anatase IrO2 [I41/amd], (110) surface, 4.1 Å film | r2SCAN meta-GGA | electronic density of states near the Fermi level (within about 0.2 eV): 0.752 states/eV per atom
Ta, (111) slab, thickness ≈ 10 Å | DFT (PBE) | electronic density of states near the Fermi level (within about 0.2 eV): 1.251 states/eV per atom
fluorite-type In2Au, (110) surface plane, thickness t = 4.6 Å | r2SCAN meta-GGA (remark: doubtful) | electronic density of states near the Fermi level (within about 0.2 eV): 0.520 states/eV per atom
HfC, (110) slab, thickness ≈ 14 Å | DFT (PBE) (remark: doubtful) | electronic density of states near the Fermi level (within about 0.2 eV): 0.303 states/eV per atom
ZrTiC2 [P4/mmm], (110) surface, 9.1 Å film | DFT (PBE) | electronic density of states near the Fermi level (within about 0.2 eV): 0.172 states/eV per atom
rhombohedral AlCu [R-3m], (11-20) surface plane, thickness t = 4.1 Å | DFT (PBEsol) | electronic density of states near the Fermi level (within about 0.2 eV): 0.611 states/eV per atom
Cu3Au-type Ni3Mn, (111) surface plane, thickness t = 4.1 Å | DFT (PBE) | electronic density of states near the Fermi level (within about 0.2 eV): 1.115 states/eV per atom | degree of spin polarisation around E_F: -59.37 % | maximum local spin moment: 3.661 Bohr magnetons
orthorhombic FeTe2, (001) surface plane, thickness t = 7.7 Å | optB88-vdW | electronic density of states near the Fermi level (within about 0.2 eV): 0.400 states/eV per atom | degree of spin polarisation around E_F: -84.69 % | maximum local spin moment: 2.104 Bohr magnetons
Heusler MnNi2Sb [Fm-3m], (110) surface, 4.2 Å film | DFT-LDA | electronic density of states near the Fermi level (within about 0.2 eV): 0.739 states/eV per atom | degree of spin polarisation around E_F: -23.03 % | maximum local spin moment: 4.140 Bohr magnetons
trigonal AlMoTiC [P-3m1], (11-20) surface plane, thickness t = 6.0 Å | DFT (PBEsol) | electronic density of states near the Fermi level (within about 0.2 eV): 0.796 states/eV per atom
rhombohedral ZrTiPTe2 [R3m], free-standing 2D crystal, 1-layer | PBE+D2 | electronic density of states near the Fermi level (within about 0.2 eV): 0.481 states/eV per atom
CoAg [P-6m2], (11-20) surface, 8.1 Å film | RPBE | electronic density of states near the Fermi level (within about 0.2 eV): 1.111 states/eV per atom | degree of spin polarisation around E_F: -64.92 % | maximum local spin moment: 1.840 Bohr magnetons